DFT results

Calculations on Ca2Ir3Al (P63/mmc) with r²SCAN yield a 3d-projected local density of states at the Fermi level per eV per calcium atom of 0.22, a 5d-projected local density of states at the Fermi level per eV per iridium atom of 0.65 and a 3p-projected local density of states at the Fermi level per eV per aluminum atom of 0.31.

With r²SCAN, we obtain for Au7Zn (Fm-3m) a 5d-projected local density of states at the Fermi level per eV per gold atom of 0.099 and a 3d-projected local density of states at the Fermi level per eV per zinc atom of 0.003.

Calculations on MoCoSr2O6 (Fm-3m) with r2SCAN+U yield a principal EFG component V_zz at the O site of 2.02 ×10²¹ V/m², a η_Q(O) of 0.13, an absolute value of the nuclear quadrupole coupling constant of oxygen of 1.25 MHz and a highest ν_NQR(O) of 0.373 MHz.

Calculations on ZnAu2Ag (Immm) with r²SCAN yield an unscreened plasma frequency of 8.07 eV, a root-mean-square Fermi velocity of 12.0 ×10⁵ m/s, a resistivity–mean free path product (ρλ) of 9.47 ×10⁻¹⁶ Ω m², a lowest plasma frequency ω_p of 7.76 eV, a maximum Drude plasma frequency of 8.51 eV and a ρ × λ (best axis) of 8.79 ×10⁻¹⁶ Ω m².

With r²SCAN, we obtain for Sc4PdInAl2 (R-3m) an imaginary dielectric function ε_2 (interband only) at 0.5 eV of 36, an imaginary dielectric function ε_2 (interband only) at 0.75 eV of 30, an imaginary dielectric function ε_2 (interband only) at 1 eV of 29, an imaginary dielectric function ε_2 (interband only) at 1.25 eV of 23, an imaginary dielectric function ε_2 (interband only) at 1.5 eV of 22 and an imaginary dielectric function ε_2 (interband only) at 2 eV of 17.

With r²SCAN, we obtain for PuY2CeO8 (Pmmm) a m_h* along c of 1.7 mₑ, a hole effective mass along [100] of 3.5 mₑ and a hole effective mass along the b axis of 4.7 mₑ.

With r2SCAN+U+rVV10, we obtain for Tutton salt (NH4)2Ni(SO4)2·6H2O an electron density-of-states effective mass of 12 mₑ, a conduction band effective density of states N_c at room temperature of 1.1e+21 per cm³, a spacing of the two lowest conduction bands in the spin channel of the CBM of 0.00 eV, an energy of the opposite-spin conduction band minimum above the CBM of 0.30 eV, a m_h of 13 mₑ and a density of states effective mass of holes of 6.6 mₑ.

With r2SCAN+U, we obtain for MnBiLiF6 (P-31c) an energy above the hull (EAH) of 33 meV/atom, a density of 5.28 g cm⁻³ and a formation enthalpy with spin-orbit coupling of -2.760 eV atom⁻¹.

With r²SCAN, we obtain for CoNb (Pnma) a formation energy from the elements of -0.06 eV atom⁻¹.

With r²SCAN, we obtain for Al3Ti2Hf3 (P63/mcm) (remark: metallic, and in good metals electrons carry most of the heat) a B/G of 1.59, a longitudinal sound velocity v_L of 5.27 km/s, a shear sound velocity of 3.08 km/s, an average acoustic velocity of 3.42 km/s, a Debye characteristic temperature of 384 K and a κ_min of 0.90 W m-1 K-1.

With r²SCAN, we obtain for half-Heusler MnPdSb (F-43m) a wavelength of the reflectance dip of 690 nm and a reflectivity at the dip wavelength of 24 %.

With r²SCAN, we obtain for Rb2HPO4 (P21) an energy above the hull (EAH) of 0.0 meV/atom, an E_coh of 4.50 eV atom⁻¹ and a density of 3.34 g cm⁻³.

With r²SCAN, we obtain for ZrCu3Si2 (C2/m) (remark: metallic, and in good metals electrons carry most of the heat) a B/G of 2.26, a longitudinal sound velocity v_L of 5.99 km/s, a shear sound velocity of 3.16 km/s, an average acoustic velocity of 3.53 km/s, a Debye characteristic temperature of 436 K and a κ_min of 1.2 W m-1 K-1.

With r2SCAN+rVV10, we obtain for C15H12ClNO2 (C2) an energy separation ΔE to the next valence band of 0.04 eV.

With r²SCAN, we obtain for Sn3Pd4Ba2Ge (P-4m2) an imaginary dielectric function ε_2 (interband only) at 3 eV of 5.4 and an imaginary dielectric function ε_2 (interband only) at 5 eV of 6.3.

With r2SCAN+U shifted to the HSE06 gap, we obtain for SrMnO2Cl (Cmcm) an energy at which direct absorption first reaches 1 per micrometre of 5.03 eV, a computed optical absorption onset relative to E_g of 0.10 eV, an energy at which direct absorption first reaches 10 per micrometre of 5.62 eV, an optical absorption coefficient for vertical transitions at a wavelength of 589 nm of 0.00 per μm and an ideal solar cell efficiency for a 0.5 μm thick absorber with direct absorption only of 0.0 %.